the gas-phase dissociative ionization e⁻ + C6H5Br → Ph + Br⁺ + 2 e⁻ (parent molecule: bromobenzene) was studied in PBE0-D3(BJ)//ωB97X-D3(BJ), where its reaction threshold energy from thermochemistry at 0 K equals 15.23 eV.

the EI fragmentation pathway TiF + e⁻ → Ti⁺ + F + 2e⁻ (gas phase) was studied in PBE0-D3(BJ)//ωB97X-D3(BJ) (remark: not checked against measurements), where its reaction threshold energy from thermochemistry at 0 K equals 12.47 eV.

F-atom loss on electron ionization of gaseous SiF(OH)3 (products: Si(OH)3⁺ + F + 2 e⁻) was studied in B2GP-PLYP-D3(BJ)//ωB97X-D3(BJ) (remark: not checked against measurements), where its reaction threshold energy from thermochemistry at 0 K equals 13.66 eV.

the gas-phase dissociative electron attachment e⁻ + AcOnBu → nBu + OAc⁻ (parent molecule: butyl acetate) was studied in ωB97M-V//ωB97X-D3(BJ) (remark: not checked against measurements), where its reaction threshold energy from thermochemistry at 0 K equals 0.63 eV.

Within PBE0-D3(BJ)//ωB97X-D3(BJ), the gas-phase ion-pair formation e⁻ + CoF2(OH) → CoF(OH)⁺ + F⁻ + e⁻ (remark: not checked against measurements) is found to have a reaction threshold energy from thermochemistry at 0 K of 9.92 eV.

Within B2GP-PLYP-D3(BJ)//ωB97X-D3(BJ), the gas-phase dissociative ionization e⁻ + GaMe2(CH2SiMe3) → GaMe(CH2SiMe3) + CH3⁺ + 2 e⁻ (remark: not checked against measurements) is found to have a reaction threshold energy from thermochemistry at 0 K of 12.97 eV.

the gas-phase ion-pair formation e⁻ + PtH2 → PtH⁺ + H⁻ + e⁻ was studied in B2GP-PLYP-D3(BJ)//ωB97X-D3(BJ) (remark: not checked against measurements), where its reaction threshold energy from thermochemistry at 0 K equals 11.94 eV.

Within PBE0-D3(BJ)//ωB97X-D3(BJ), the gas-phase ion-pair formation e⁻ + Ta(NtBu)F → TaF⁻ + NtBu⁺ (rearranged) + e⁻ (remark: not checked against measurements) is found to have a reaction threshold energy from thermochemistry at 0 K of 11.15 eV.